NH3 adsorbed on AlN(10-10), with one F on each top Al and one H on each top N, coverage 1.08 per nm², intact by r²SCAN+rVV10 -> slab deformation energy 0.11 eV, deformation energy of the adsorbate 0.00 eV, adsorbate-surface interaction energy relative to the deformed fragments -0.78 eV, ΔE_c,nl on adsorption (nonlocal dispersion term) -0.12 eV, change in vibrational zero-point energy (ZPE) due to adsorption 0.08 eV, highest normal-mode wavenumber of the adsorbate in the harmonic approximation 3575 cm-1
pyridine adsorbed on amorphous Al2O3 with 7.2 OH per nm², non-dissociative adsorption, θ = 0.90 nm⁻² by r²SCAN+rVV10 (remark: one small patch, and a learned potential made the glass; the surface is metastable, as it has a lower form) -> slab deformation energy 0.59 eV, deformation energy of the adsorbate 0.03 eV, adsorbate-surface interaction energy relative to the deformed fragments -2.08 eV, ΔE_c,nl on adsorption (nonlocal dispersion term) -0.29 eV
atomic O adsorbed on α-cristobalite SiO2(101) with 4.9 NH2 per nm², coverage of 0.61 nm⁻² by r²SCAN+rVV10 (remark: the surface is metastable, as it has a lower form; at best metastable, as a reacted form is lower in r2SCAN+rVV10) -> slab deformation energy 0.54 eV, adsorbate-surface interaction energy relative to the deformed fragments -2.59 eV, ΔE_c,nl on adsorption (nonlocal dispersion term) -0.09 eV, change in vibrational zero-point energy (ZPE) due to adsorption 0.08 eV, highest normal-mode wavenumber of the adsorbate in the harmonic approximation 1016 cm-1
OH on Si(111) whose top Si atoms each carry one H, non-dissociative adsorption, θ = 0.87 nm⁻² by r²SCAN+rVV10 (remark: a bond of the surface opens) -> slab deformation energy 2.05 eV, deformation energy of the adsorbate 0.00 eV, adsorbate-surface interaction energy relative to the deformed fragments -4.16 eV, ΔE_c,nl on adsorption (nonlocal dispersion term) -0.08 eV, change in vibrational zero-point energy (ZPE) due to adsorption 0.13 eV, highest normal-mode wavenumber of the adsorbate in the harmonic approximation 3824 cm-1